Te substituting for Si in orthorhombic SiS2 (Ibam) (1 in 16) was studied in HSE06+D3, where its calculated widest band gap in the vicinity of the Fermi level equals 3.247 eV and its calculated energy gap between occupied and unoccupied states equals 3.247 eV. Within r2SCAN, a (001) slab of LiScSi2O6 pyroxene (C2/c, No. 15) (7.5-Å-thick slab) is found to have a conduction band minimum below the vacuum level of 3.38 eV.